First-principles data

DFT-HSE06 gives a neutral Al<sub>i</sub> center in Al<sub>2</sub>In<sub>2</sub>PAs<sub>3</sub> (Amm2, No. 38) (32-atom supercell, elemental reference states) (remark: doubtful: it includes the strain energy of another functional's geometry) an energy of formation of 3.8 eV.